| Compound | System | Theory | Remark | Result |
|---|---|---|---|---|
| interstitial H near the interface of amorphous HfO2 on monolayer WSe2 | 0.4 Å into the monolayer WSe2 from interface 2, bonded to 1 O at charge +1, bonded to 1 Hf at charge -1 | HSE06+D3(BJ) | one site in one model; this method missed its lab check | one third of the trace of the 183W hyperfine tensor A, atom with the most spin, charge state 0 36.5 MHz |
| sulfur vacancy with an added chlorine atom near the interface of amorphous HfO₂ deposited on monolayer WS₂ | d = 1.5 Å from interface 1 into ML WS₂ | HSE06+D3(BJ) | one site in one model; its depth differs with its charge; this method missed its lab check | one third of the trace of the 183W hyperfine tensor A, atom with the most spin, charge state -2 -4.7 MHz |